{"formula": "MoN2Ta", "sg": "No. 123", "case": "lattice fixed to that of TaNbN2", "xc": "PBEsol", "remark": "doubtful", "average Fermi velocity [10⁵ m/s]": 5.489}
{"formula": "Pt2Y", "sg": "Fd-3m", "xc": "PET-OMat-S (machine-learned potential)", "heat of formation [eV per atom]": -1.1}
{"formula": "Fe2NiPd", "sg": "No. 156", "xc": "PBEsol", "heat of formation [eV per atom]": 0.1}
{"formula": "InO3Sc", "sg": "No. 194", "xc": "PBE", "static dielectric constant ε0": 17}